formula; space group; case; method; remark; result; observed
1T-PtS2; P-3m1; -; r2SCAN+rVV10; -; "density 7.679 g/cm³; mean distance to the nearest neighbour 2.390 Å; lattice constant a 3.555 Å; lattice constant c 5.121 Å; mean distance from the S site to its 3 nearest neighbours 2.390 Å"; density 7.85 g/cm³ (hexagonal, 298 K), a = 3.54, c = 5.02 Å (CdI2 type (C6))
TaNbC2; P-3m1; -; GGA-PBEsol; -; "density 11.26 g/cm³; mean distance to the nearest neighbour 2.220 Å; lattice constant a 3.145 Å; lattice constant c 15.39 Å"; -
TaPtSe4; P2/m; -; PBE+D3(BJ); -; "density 8.814 g/cm³; mean distance to the nearest neighbour 2.556 Å; lattice constant a 5.747 Å; lattice constant b 3.628 Å; lattice constant c 6.252 Å; β of the conventional cell 90.50 °"; -
La2CuS4; I4/mmm; -; GGA-PBEsol; -; "density 5.314 g/cm³; mean distance to the nearest neighbour 2.529 Å; lattice constant a 4.391 Å; lattice constant c 15.22 Å; mean distance from the La site to its 9 nearest neighbours 3.062 Å"; -
Zr2TaC3; P-3m1; -; GGA-PBE; -; "density 8.932 g/cm³; mean distance to the nearest neighbour 2.294 Å; lattice constant a 3.268 Å; lattice constant c 8.030 Å; mean distance from the Ta site to its 6 nearest neighbours 2.261 Å"; -
HfSnSSe3; P3m1; -; PBE+D3(BJ); -; "density 6.427 g/cm³; mean distance to the nearest neighbour 2.650 Å; lattice constant a 3.740 Å; lattice constant c 12.07 Å; mean distance from the Hf site to its 6 nearest neighbours 2.620 Å"; -
Rb8SnGeS8; F-43m; +1% uniaxial strain along [001]; GGA-PBEsol; -; "density 3.216 g/cm³; mean distance to the nearest neighbour 2.755 Å; shortest distance from Sn to its first shell of neighbours 2.406 Å; longest distance from Sn to its first shell of neighbours 2.406 Å; mean transverse strain -0.213 %"; -
PtCu2Co2; R3m; -; GGA-PBE; -; "density 11.60 g/cm³; mean distance to the nearest neighbour 2.558 Å; lattice constant a 2.621 Å; lattice constant c 31.75 Å; mean distance from the Co site to its 12 nearest neighbours 2.596 Å"; -
zinc-blende CdSe; F-43m; -; GGA-PBEsol; doubtful; density 5.667 g/cm³; density 5.66 g/cm³ (zinc blende)
MoAs2; Pa-3; -; GGA-PBEsol; -; "density 6.894 g/cm³; mean distance to the nearest neighbour 2.532 Å; lattice constant a 6.187 Å; shortest distance from Mo to another atom 2.581 Å"; -
MnCo6; Cmcm; -; GGA-PBEsol; doubtful; "density 9.157 g/cm³; mean distance to the nearest neighbour 2.257 Å; lattice constant a 6.729 Å; lattice constant b 5.653 Å; lattice constant c 7.791 Å; mean distance from the Mn site to its 10 nearest neighbours 2.297 Å"; -
SrInGa; Pnma; -; GGA-PBEsol; -; "density 5.839 g/cm³; mean distance to the nearest neighbour 2.957 Å; lattice constant a 7.880 Å; lattice constant b 4.840 Å; lattice constant c 8.118 Å; mean distance from the Ga site to its 9 nearest neighbours 3.157 Å"; -
SnPbSi2O8; Imm2; -; GGA-PBEsol; -; "density 6.735 g/cm³; mean distance to the nearest neighbour 1.817 Å; lattice constant a 6.421 Å; lattice constant b 6.517 Å; lattice constant c 6.010 Å; mean distance from the Pb site to its 6 nearest neighbours 2.114 Å"; -
IrPdNiSi6; Imm2; -; r²SCAN; -; "density 6.636 g/cm³; mean distance to the nearest neighbour 2.365 Å; lattice constant a 3.945 Å; lattice constant b 5.607 Å; lattice constant c 11.90 Å; mean distance from the Ir site to its 8 nearest neighbours 2.459 Å"; -
Th2In; I4/mcm; -; r²SCAN; -; "density 10.40 g/cm³; mean distance to the nearest neighbour 3.225 Å; lattice constant a 7.840 Å; lattice constant c 6.014 Å; mean distance from the In site to its 2 nearest neighbours 3.007 Å"; a = 7.787, c = 6.113 Å (CuAl2 type)
Cd3Zn3TeS2Se3; P31m; -; GGA-PBE; -; "density 5.068 g/cm³; mean distance to the nearest neighbour 2.491 Å; lattice constant a 7.260 Å; lattice constant c 6.906 Å; mean distance from the Cd site to its 4 nearest neighbours 2.638 Å"; -
Ru3CN2; Amm2; -; r²SCAN; -; "density 8.894 g/cm³; mean distance to the nearest neighbour 1.963 Å; lattice constant a 2.730 Å; lattice constant b 9.700 Å; lattice constant c 4.841 Å; mean distance from the Ru site to its first shell of neighbours 2.110 Å"; -
CoPd2Ni; Cmmm; -; GGA-PBE; -; "density 10.33 g/cm³; mean distance to the nearest neighbour 2.642 Å; lattice constant a 5.397 Å; lattice constant b 7.320 Å; lattice constant c 2.690 Å; mean distance from the Pd site to its 12 nearest neighbours 2.659 Å"; -
Cd3BiSb; Cmme; -; GGA-PBE; -; "density 6.635 g/cm³; mean distance to the nearest neighbour 2.972 Å; lattice constant a 9.196 Å; lattice constant b 10.20 Å; lattice constant c 7.126 Å; mean distance from the Bi site to its 6 nearest neighbours 3.085 Å"; -
delafossite CuScO2; R-3m; -; GGA-PBE; -; "density 4.452 g/cm³; mean distance to the nearest neighbour 1.918 Å; lattice constant a 3.249 Å; lattice constant c 17.20 Å; mean distance from the Sc site to its 6 nearest neighbours 2.136 Å"; a = 3.22, c = 17.099 Å (delafossite)
LiInSe2; P3m1; -; GGA-PBEsol; -; "density 4.523 g/cm³; mean distance to the nearest neighbour 2.516 Å; lattice constant a 4.172 Å; lattice constant c 6.810 Å; mean distance from the Se site to its 4 nearest neighbours 2.573 Å"; LiInSe2 (orthorhombic, Pna21): density 4.47 g/cm³
YAuIn; P-62m; -; GGA-PBE; -; "density 9.542 g/cm³; mean distance to the nearest neighbour 2.944 Å; lattice constant a 7.732 Å; lattice constant c 4.040 Å; mean distance from the Y site to its 11 nearest neighbours 3.249 Å"; a = 7.691, c = 3.909 Å (Fe2P type)
PbSnO2S; P4/mmm; -; GGA-PBEsol; -; "density 7.659 g/cm³; mean distance to the nearest neighbour 2.311 Å; lattice constant a 4.089 Å; lattice constant c 5.057 Å; mean distance from the Pb site to its 12 nearest neighbours 3.131 Å"; -
WSeO6; P4cc; -; GGA-PBEsol; -; "density 5.946 g/cm³; mean distance to the nearest neighbour 1.733 Å; lattice constant a 4.985 Å; lattice constant c 8.063 Å; mean distance from the Se site to its 5 nearest neighbours 1.748 Å"; -
Co3Cu3Al2; R-3m; -; GGA-PBEsol; -; "density 7.661 g/cm³; mean distance to the nearest neighbour 2.405 Å; lattice constant a 4.035 Å; lattice constant c 19.43 Å; mean distance from the Co site to its 14 nearest neighbours 2.621 Å"; -
ZrMo3N4; C2/m; -; GGA-PBEsol; -; "density 8.649 g/cm³; mean distance to the nearest neighbour 2.094 Å; lattice constant a 10.25 Å; lattice constant b 2.997 Å; lattice constant c 5.564 Å; β of the conventional cell 102.2 °"; -
CaF2-type CoSi2; -; +1.5% uniaxial strain along [110]; LDA; -; "density 5.184 g/cm³; mean distance to the nearest neighbour 2.283 Å; shortest distance from Co to its first shell of neighbours 2.283 Å; longest distance from Co to its first shell of neighbours 2.293 Å; mean transverse strain -0.471 %"; unstrained CoSi2 (Fm-3m): density 4.9 g/cm³ (300 K)
Cs2Sn2Cl3I3; P-4m2; -; GGA-PBE; -; "density 3.776 g/cm³; mean distance to the nearest neighbour 3.178 Å; lattice constant a 6.028 Å; lattice constant c 11.98 Å; mean distance from the Sn site to its 6 nearest neighbours 3.014 Å"; -
AlSc2N3; C2/m; C2/m order with 44% unlike pairs; r²SCAN; -; "density 4.218 g/cm³; mean distance to the nearest neighbour 2.148 Å; lattice constant a 16.01 Å; lattice constant b 3.088 Å; lattice constant c 5.357 Å; β of the conventional cell 109.1 °"; -
C; Cmcm; -; GGA-PBE; -; "density 3.225 g/cm³; mean distance to the nearest neighbour 1.529 Å; lattice constant a 2.515 Å; lattice constant b 7.051 Å; lattice constant c 8.368 Å; mean distance from the C site to its 4 nearest neighbours 1.553 Å"; C (graphite, P63/mmc): density 2.25 g/cm³ (fibre)
ZrHfN2; Pmmn; -; GGA-PBE; -; "density 10.36 g/cm³; mean distance to the nearest neighbour 2.274 Å; lattice constant a 3.173 Å; lattice constant b 5.470 Å; lattice constant c 5.500 Å; mean distance from the Hf site to its 6 nearest neighbours 2.269 Å"; -
Cu3Au-type MnZn3; -; -; GGA-PBE; not the ground state; "density 7.466 g/cm³; mean distance to the nearest neighbour 2.703 Å; lattice constant a 3.822 Å; mean distance from the Zn site to its 12 nearest neighbours 2.703 Å"; a = 3.85 Å (L1_2, alpha, stable below 320 C)